Calculated properties

r2SCAN+rVV10 gives BaIn2As2 [No. 166] a quadrupole coupling size (In) of 189 MHz, a highest NQR line (In) of 31.4 MHz, a field gradient Vzz (As) of -8.37 ×10²¹ V/m², a field gradient's asymmetry (As) of 0.00, a quadrupole coupling size (As) of 62.9 MHz and a highest NQR line (As) of 31.5 MHz.

r2SCAN+U gives RbPuCl6 [No. 163] a quadrupole coupling size (Cl) of 19.1 MHz and a highest NQR line (Cl) of 9.57 MHz.

r²SCAN gives Sc6InAs2Se3 [No. 12] a quadrupole coupling size (As) of 5.68 MHz and a highest NQR line (As) of 3.18 MHz.

r²SCAN gives Ca2La2MgTi3O12 [P21/c] a quadrupole coupling size (La) of 55.5 MHz, a highest NQR line (La) of 10.8 MHz, a field gradient Vzz (Mg) of 2.70 ×10²¹ V/m², a field gradient's asymmetry (Mg) of 0.10, a quadrupole coupling size (Mg) of 13.0 MHz and a highest NQR line (Mg) of 3.89 MHz.

r2SCAN+U predicts that MnGaTaO6 [No. 102] has a quadrupole coupling size (Ga) of 6.47 MHz, a highest NQR line (Ga) of 3.29 MHz, a field gradient Vzz (Ta) of -13.3 ×10²¹ V/m², a field gradient's asymmetry (Ta) of 0.83, a quadrupole coupling size (Ta) of 1017 MHz and a highest NQR line (Ta) of 202 MHz.

r²SCAN predicts that NdPd2Ge2 [I4/mmm] has a quadrupole coupling size (Ge) of 27.9 MHz and a highest NQR line (Ge) of 4.65 MHz.

r2SCAN+U+rVV10 gives CuCoBr4 [No. 82] a quadrupole coupling size (Co) of 36.7 MHz, a highest NQR line (Co) of 7.86 MHz, a field gradient Vzz (Br) of -24.2 ×10²¹ V/m², a field gradient's asymmetry (Br) of 0.90, a quadrupole coupling size (Br) of 181 MHz and a highest NQR line (Br) of 102 MHz.

r²SCAN gives CaNiPN [No. 129] a quadrupole coupling size (Ni) of 5.84 MHz, a highest NQR line (Ni) of 2.92 MHz, a field gradient Vzz (P) of -0.69 ×10²¹ V/m², a field gradient's asymmetry (P) of 0.00, a field gradient Vzz (N) of 1.84 ×10²¹ V/m² and a field gradient's asymmetry (N) of 0.00.

r²SCAN predicts that Mg2NF [No. 166] has a quadrupole coupling size (N) of 1.27 MHz, a highest NQR line (N) of 0.954 MHz, a field gradient Vzz (F) of -1.75 ×10²¹ V/m² and a field gradient's asymmetry (F) of 0.00.

r²SCAN gives BaCuIrO6 [No. 5] a quadrupole coupling size (Cu) of 82.1 MHz and a highest NQR line (Cu) of 41.1 MHz.

r²SCAN predicts that NaU3O5S3 [P-62m] has a quadrupole coupling size (S) of 5.97 MHz and a highest NQR line (S) of 3.28 MHz.

r2SCAN+rVV10 predicts that K2ScInI6 [R3] has a quadrupole coupling size (In) of 18.0 MHz and a highest NQR line (In) of 3.00 MHz.

r²SCAN predicts that Sr2PdGa4Ge3 [No. 115] has a quadrupole coupling size (Pd) of 82.6 MHz and a highest NQR line (Pd) of 24.8 MHz.

r²SCAN gives BaRuTeO6 [No. 149] a quadrupole coupling size (O) of 5.53 MHz and a highest NQR line (O) of 1.50 MHz.

r²SCAN gives Ca2Cu3ZnSn4 [No. 115] a quadrupole coupling size (Zn) of 4.82 MHz and a highest NQR line (Zn) of 1.45 MHz.

r2SCAN+U predicts that Ba2CoTeO6 [No. 225] has a quadrupole coupling size (Co) of 80.5 MHz, a highest NQR line (Co) of 17.2 MHz, a field gradient Vzz (Te) of -0.24 ×10²¹ V/m², a field gradient's asymmetry (Te) of 0.72, a field gradient Vzz (O) of 12.8 ×10²¹ V/m² and a field gradient's asymmetry (O) of 0.04.

r²SCAN gives Ca2Ni2Si [No. 43] a quadrupole coupling size (Ni) of 14.0 MHz, a highest NQR line (Ni) of 7.73 MHz, a field gradient Vzz (Si) of -2.34 ×10²¹ V/m² and a field gradient's asymmetry (Si) of 0.98.

r2SCAN+U predicts that NaCo2CrF8 [Cmmm] has a quadrupole coupling size (Co) of 97.5 MHz, a highest NQR line (Co) of 20.8 MHz, a field gradient Vzz (Cr) of 2.83 ×10²¹ V/m², a field gradient's asymmetry (Cr) of 0.19, a quadrupole coupling size (Cr) of 10.3 MHz and a highest NQR line (Cr) of 5.17 MHz.

r²SCAN gives GeRuSe [Pmn21] a quadrupole coupling size (Ru) of 158 MHz, a highest NQR line (Ru) of 42.4 MHz, a field gradient Vzz (Se) of -12.2 ×10²¹ V/m² and a field gradient's asymmetry (Se) of 0.97.

r2SCAN+U predicts that Ba2CuIrO6 [No. 139] has a quadrupole coupling size (Cu) of 113 MHz and a highest NQR line (Cu) of 56.3 MHz.

r2SCAN+rVV10 predicts that CsBr4Cl [No. 141] has a quadrupole coupling size (Br) of 676 MHz, a highest NQR line (Br) of 338 MHz, a field gradient Vzz (Cl) of -17.6 ×10²¹ V/m², a field gradient's asymmetry (Cl) of 0.00, a quadrupole coupling size (Cl) of 34.8 MHz and a highest NQR line (Cl) of 17.4 MHz.

r²SCAN gives SrCu2Ga3 [No. 63] a quadrupole coupling size (Cu) of 9.75 MHz and a highest NQR line (Cu) of 5.24 MHz.

r2SCAN+rVV10 gives C4H12BKO12Sr [P1] a quadrupole coupling size (Sr) of 32.6 MHz, a highest NQR line (Sr) of 5.39 MHz, a field gradient Vzz (B) of 0.64 ×10²¹ V/m², a field gradient's asymmetry (B) of 0.30, a quadrupole coupling size (B) of 0.627 MHz and a highest NQR line (B) of 0.318 MHz.

r²SCAN predicts that LaPdGa2Al [I-4m2] has a quadrupole coupling size (Pd) of 38.9 MHz, a highest NQR line (Pd) of 11.7 MHz, a field gradient Vzz (Ga) of 2.07 ×10²¹ V/m², a field gradient's asymmetry (Ga) of 0.19, a quadrupole coupling size (Ga) of 8.54 MHz and a highest NQR line (Ga) of 4.30 MHz.

r²SCAN gives rubidium iodate (RbIO3) [No. 160] a quadrupole coupling size (I) of 882 MHz, a highest NQR line (I) of 265 MHz, a field gradient Vzz (O) of 14.1 ×10²¹ V/m², a field gradient's asymmetry (O) of 0.07, a quadrupole coupling size (O) of 8.72 MHz and a highest NQR line (O) of 2.61 MHz.

r2SCAN+rVV10 predicts that KCaPrCl6 [P-31c] has a quadrupole coupling size (Ca) of 0.329 MHz, a highest NQR line (Ca) of 0.070 MHz, a field gradient Vzz (Cl) of -2.96 ×10²¹ V/m², a field gradient's asymmetry (Cl) of 0.40, a quadrupole coupling size (Cl) of 5.85 MHz and a highest NQR line (Cl) of 3.00 MHz.

r2SCAN+rVV10 gives PuIBrF [No. 160] a quadrupole coupling size (Br) of 27.2 MHz, a highest NQR line (Br) of 13.6 MHz, a field gradient Vzz (F) of -6.43 ×10²¹ V/m² and a field gradient's asymmetry (F) of 0.00.

r²SCAN gives Zr2TaZn6 [No. 191] a quadrupole coupling size (Ta) of 2933 MHz, a highest NQR line (Ta) of 629 MHz, a field gradient Vzz (Zn) of 4.72 ×10²¹ V/m², a field gradient's asymmetry (Zn) of 0.09, a quadrupole coupling size (Zn) of 13.9 MHz and a highest NQR line (Zn) of 4.17 MHz.

r2SCAN+rVV10 predicts that Eu4Bi2O [No. 139] has a quadrupole coupling size (O) of 2.28 MHz and a highest NQR line (O) of 0.684 MHz.

r2SCAN+U predicts that MgNiGa4O8 [R3m] has a quadrupole coupling size (Ni) of 0.356 MHz and a highest NQR line (Ni) of 0.178 MHz.

r²SCAN gives Zr2ZnGa [No. 123] a quadrupole coupling size (Zn) of 13.1 MHz, a highest NQR line (Zn) of 3.93 MHz, a field gradient Vzz (Ga) of -5.50 ×10²¹ V/m², a field gradient's asymmetry (Ga) of 0.00, a quadrupole coupling size (Ga) of 22.7 MHz and a highest NQR line (Ga) of 11.4 MHz.

r²SCAN predicts that BaNi2Ga9 [No. 191] has a quadrupole coupling size (Ni) of 5.23 MHz and a highest NQR line (Ni) of 2.61 MHz.